ditantalum pentoxide (C2/m, #12) was studied in r2SCAN meta-GGA, where its enthalpy of formation equals -3.06 eV/atom. As measured, Ta2O5 (phase not stated) has a formation enthalpy of -488.8 kcal/mol (298 K, combustion calorimetry).
Cu7O12Y (Im-3, #204) was studied in r2SCAN meta-GGA, where its enthalpy of formation equals -1.04 eV/atom.
Within r2SCAN meta-GGA, Ba5KNb8O26Rb (P2/m, #10) is found to have an enthalpy of formation of -3.03 eV/atom.
Within r2SCAN meta-GGA, MoTe (P6_3/m, #176) (spin-paired calculation) is found to have an enthalpy of formation of -0.26 eV/atom.
Within r²SCAN+U+rVV10, CoNaNi2O4 (P2_1/m, #11) is found to have an enthalpy of formation of -1.34 eV/atom.
gadolinium titanium niobate (P2_1/c, #14) was studied in r2SCAN meta-GGA, where its enthalpy of formation equals -3.36 eV/atom.
CoPt (P-3m1, #164) was studied in r2SCAN meta-GGA, where its enthalpy of formation equals -0.06 eV/atom. Experimentally, CoPt (P4/mmm) has a formation enthalpy of -26.8 kJ/mol (ordered).
B2O5Tl2Zn (P-1, #2) was studied in r2SCAN meta-GGA, where its enthalpy of formation equals -1.87 eV/atom.
Sr16PdCr7W8O48 (P-1) was studied in r²SCAN+U, where its enthalpy of formation equals -2.74 eV/atom.
Bi2O3 (R-3) was studied in r2SCAN meta-GGA, where its enthalpy of formation equals -1.24 eV/atom. In experiments on Bi2O3 (P21/c), the formation enthalpy is -573.9 kJ/mol.
Within r²SCANh, Ag24OS7Br8 (P-1) is found to have an enthalpy of formation of -0.28 eV/atom.
Within r2SCAN meta-GGA, GaH2TcTh (Cmcm, #63) is found to have an enthalpy of formation of -0.46 eV/atom.